First-principles data

* BaCuBi (I41md), (110)-oriented surface, 10.0 Å film: DFT (PBEsol) ionization potential 3.52 eV
* K2CdSnS4 (C2), (100)-oriented surface, 17.7 Å film: DFT (r2SCAN) ionization potential 6.01 eV
* LaSO (Cmce), (110)-oriented surface, 10.7 Å film: DFT (LDA) ionization potential 3.72 eV
* Te2Se (P63mc), nanosheet, 2 layers: rVV10 (remark: doubtful) ionization potential 5.90 eV
* GeSi5 (P21/m), (010) surface, 5.8 Å film, hydrogen-capped: HSE03 ionization potential 5.13 eV
* BaPdS2, (110) film, about 11 Å thick, with Pb for the outermost Ba: DFT (PBEsol) ionization potential 4.79 eV
* PuOF (P4/nmm), (100) surface, 7.8 Å film: r2SCAN+SOC ionization potential 2.03 eV
* BaNb2O6 (Pbam), (100)-oriented surface, 12.1 Å film: DFT (r2SCAN) ionization potential 6.12 eV
* Rb2MgCl2Br2 (I4/mmm), (100)-oriented surface, 12.5 Å film: DFT (PBEsol) ionization potential 5.77 eV
* Fr5HF4 (I4/m), (001)-oriented surface, 12.3 Å film: HISS ionization potential 4.13 eV
* Mg3Bi2, (0001) film, about 14 Å thick: DFT (PBEsol) ionization potential 5.06 eV
* AgGaTe2 (R3m), (11-20)-oriented surface, 8.9 Å film: rMS-RPBEl ionization potential 4.97 eV
* Mg2PbS3, (11-20)-oriented film, about 8 Å thick (on the ordered crystal's own axes), with Zn for the outermost Pb: HSE03 ionization potential 6.12 eV
* perovskite CaFeO3 (Pnma), (100)-oriented surface, 5.3 Å film: hybrid DFT (HSE06) ionization potential 6.97 eV
* VSnS4 (Imma), (110)-oriented surface, 4.9 Å film: hybrid DFT (HSE06) (remark: doubtful) ionization potential 6.33 eV
* Ca2NH (Fd-3m), (001) surface, 12.5 Å film: hybrid DFT (HSE06) ionization potential 3.52 eV
* TlHfS2F (P21/m), (100)-oriented surface, 15.0 Å film: DFT (LDA) ionization potential 6.14 eV
* PbAt2 (R-3m), nanosheet, 3 layers: DFT (LDA) ionization potential 5.94 eV
* MgCu2SiSe4 (I-42m), (100) surface, 14.2 Å film: DFT (r2SCAN) ionization potential 5.97 eV
* CdZn2S3 (Imm2), (100)-oriented surface, 9.7 Å film: rev-vdW-DF2 ionization potential 6.09 eV
* K3OBr (P4/mbm), (100)-oriented surface, 7.3 Å film: HISS ionization potential 3.29 eV
* VMoNbS6 (Cm), nanosheet, 1 layer: DFT (LDA) ionization potential 6.13 eV
* Au2BrI (P42cm), nanosheet, 1 layer: optB88-vdW (remark: doubtful) ionization potential 5.11 eV
* KTlAu2Te2 (P-3m1), (11-20)-oriented surface, 4.7 Å film: DFT (PBEsol) ionization potential 3.93 eV